When Ce incorporated on the Ga sublattice (Ce_Ga) in beta-gallium sesquioxide in C2/m, #12 (octahedral Ga site, +1 charge state) is calculated with r2SCAN, the distance from Ce to O (the 3 nearest O) is 2.15 Å, the stretching force constant between Ce and O (the 3 nearest O) is 9.4 eV/Å², the distance from Ce to O (the 4th nearest O) is 2.27 Å, the stretching force constant between Ce and O (the 4th nearest O) is 5.8 eV/Å², the distance from Ce to O (the 5th to 6th nearest O) is 2.32 Å and the stretching force constant between Ce and O (the 5th to 6th nearest O) is 4.5 eV/Å².